When ordered Hf$_{0.5}$Zr$_{0.5}$O$_{2}$ (space group P4/nbm) is calculated with TM (remark: doubtful: it includes the strain energy of another functional's geometry), the formation energy referenced to the P4/nbm phases of ZrO$_{2}$ and HfO$_{2}$ is 3.704 meV/atom.